Computed values

[r2SCAN+rVV10] clean (111) surface of silicon in its 2×2 adatom reconstruction, reaction GaCl3(g) → GaCl2* + Cl* (dissociative adsorption; GaCl2 goes to the Si rest atom and Cl to the Si adatom) at an adatom and the nearest rest atom (bare Si and bare Si), 1.54 nm² surface cell (remark: this method missed its lab check on barriers; no saddle was found; the barrier from the intact adsorbed state is unknown): energy barrier measured from the start of the path = 0.00 eV
[ωB97M-V//r2SCAN+rVV10 with a CCSD(T) cluster correction] α-cristobalite SiO2(101) with 4.9 Q3 silanols (single Si-OH) per nm², reaction O-SiH(NMe2)2* → O-SiH2(NMe2)* + MeN=CH2 (β-hydride elimination; following O-H* + SiH(NMe2)3 → O-SiH(NMe2)2* + HNMe2; the grafted Si is bonded to one O of the surface), 1.63 nm² surface cell (remark: not checked against measurements; a lower path may exist): forward activation energy = 3.29 eV, reverse reaction barrier relative to the adsorbed product state = 1.72 eV